DFT results

Compound	Space group	Theory	Result
SSb2Te2	R3m, #160	MACE-MPA-0+D3(BJ) (machine-learned potential)	single-crystal elastic constant C44 28.47 GPa
GaAlPSb	R3m	PET-MAD-S 1.6+D3(BJ) (machine-learned potential)	single-crystal elastic constant C44 31.67 GPa
Ba4O12SbScTa2	P4/mmm, #123	MACE-MPA-0 (machine-learned potential)	single-crystal elastic constant C44 61.24 GPa; frequency of the highest optical mode at Γ in the computed cell 718.1 cm^-1
aluminum indium gallium oxide Al2InGaO6	R3, #146	SevenNet-l3i5 (machine-learned potential)	single-crystal elastic constant C44 87.44 GPa; frequency of the highest optical mode at Γ in the computed cell 681.0 cm^-1; energy of mixing ΔE_mix (reference states: In3GaO6 and Al3GaO6, both in space group R3) 37.70 meV per atom; Poisson's ratio from the Hill-averaged bulk and shear moduli 0.282; polycrystalline longitudinal sound velocity 7.647 km/s; transverse acoustic velocity vT in polycrystalline form 4.216 km/s
Ga2SeTe	P-3m1, #164	PET-OMat-S+D3(BJ) (machine-learned potential)	single-crystal elastic constant C44 8.97 GPa
beryllium cadmium mercury telluride Be2Cd2HgTe5	R3m, #160	PET-OMAD-S (machine-learned potential)	single-crystal elastic constant C44 15.69 GPa
Ag-Cu-In compound AgCuIn4	I422, #97	MACE-MPA-0 (machine-learned potential)	single-crystal elastic constant C44 8.37 GPa
indium aluminum phosphide InAl2P3	P3m1, #156	DFT (PBEsol)	single-crystal elastic constant C44 35.29 GPa
beta-Cl2Mg	-	PBE+D3(BJ)	single-crystal elastic constant C44 5.03 GPa; Poisson's ratio from the Hill-averaged bulk and shear moduli 0.256
Be-Ti-V compound Be4TiV	F-43m, #216	DFT (PBEsol)	single-crystal elastic constant C44 106.6 GPa; largest local spin magnetic moment μ_spin 1.293 μ_B
PbSSeSn	R3m, #160	MACE-MPA-0 (machine-learned potential)	single-crystal elastic constant C44 27.68 GPa; Poisson's ratio from the Hill-averaged bulk and shear moduli 0.313; polycrystalline longitudinal sound velocity 3.281 km/s; transverse acoustic velocity vT in polycrystalline form 1.713 km/s; Debye temperature from elastic constants 188.8 K
Ni-Au compound Ni3Au2	R-3m, #166	EAM (force field)	single-crystal elastic constant C44 37.59 GPa